PBEsol gives Mo impurity in the Σ5 (001) twist GB of fcc Rh (1 solute atom per 0.72 nm²) (remark: the same calculation in r2SCAN missed its lab check) a segregation energy from a substitutional site in bulk Rh (negative if bound) (most stable site) of -0.17 eV.

r2SCAN predicts that Ti at the coincidence interface of Rh(111) with Ta-terminated WC-type TaN(0001) (one solute atom per 1.00 nm², matched at 16:13 surface cells, rotated by 13.9°, TaN strained by 1.5% and 1.5%) (remark: not checked against measurements; an idealized interface, with no sites tried inside the TaN) has a segregation energy from a substitutional site in bulk Rh (negative if bound) (most stable site) of 0.19 eV.

r2SCAN gives Zn at the coincidence interface of Rh(111) with β-Si3N4(0001) (substituting for Rh 1.1 Å from the interface plane, one solute atom per 1.56 nm², matched at 25:3 surface cells, rotated by 30°, Si3N4 strained by 2% and 2%) (remark: not checked against measurements; an idealized interface, with no sites tried inside the Si3N4) a segregation energy from a substitutional site in bulk Rh (negative if bound) of -0.52 eV.

r2SCAN predicts that interfacial Ti in the Rh(111)/Al2O3(0001) coincidence interface (alpha polymorph of Al2O3, Al-terminated) (substituting at the most open Rh lattice site, areal density one solute per 0.75 nm², 3:1 cell matching, rotation angle 30°, Al2O3 in-plane strains of -2.2% and -2.2%) (remark: not checked against measurements; an idealized interface, with no sites tried inside the Al2O3; the cell's two interfaces act on each other across the thin layer; the host has moments that may be an artifact) has a segregation energy from a substitutional site in bulk Rh (negative if bound) of -0.32 eV.

r2SCAN predicts that Cl at the Rh/TiN coincidence phase boundary with (111) planes facing each other and N-terminated TiN (substituting at the most open Rh lattice site, areal density one solute per 1.00 nm², 16:13 cell matching, rotation angle 13.9°, TiN in-plane strains of -0.4% and -0.4%) (remark: not checked against measurements; an idealized interface, with no sites tried inside the TiN) has a segregation energy from a substitutional site in bulk Rh (negative if bound) of -0.31 eV.